Calculated properties

Compound	System	Theory	Remark	Enthalpy of mixing from the two-dimensional end members V2Cl3Br3 and V2F3Br3 of the same structure type [meV atom⁻¹]
V2Cl2FBr3	sheet	WC	doubtful: the cell and its end members may not have kept one structure	-10.03